Computed values

Compound & Symmetry & Case & Method & Remark & Magnetic moment of Bi (on the site nearest the fault plane) [μB] & Magnetic moment of Bi (far from the fault) [μB] \\
\hline
titanium & P6$_3$/mmc, #194 & Bi substituting for Ti at the unstable stacking fault for 1/3[$\bar{1}$2$\bar{1}$0] slip on (10$\bar{1}$0) & r2SCAN meta-GGA & this method probably overstates the magnetism & 0.03 & 0.00 \\